First-principles data

Crystal; Symmetry; Method; Bulk modulus [GPa]
Hf5C2N3; C2/m; PET-OMat-S (machine-learned potential); 246
HfSi4TiZr2; #6; MACE-MPA-0 (machine-learned potential); 153
Cd2HgZnS4; Amm2; Stillinger-Weber (force field); 66
AgCo; #187; DFT (PBEsol); 156